DFT (PBEsol) gives AgCu3Ni2Sn2 intermetallic (space group Pm, monoclinic) (-1% biaxial strain in the (001) plane) an a of 5.301 Å, a lattice parameter b of 4.278 Å, a length of lattice vector c of 5.494 Å, a density ρ of 9.761 g/cm3, a nearest-neighbor distance averaged over all atoms of 2.565 Å and a shortest bond length from Ni to its first coordination sphere of 2.581 Å.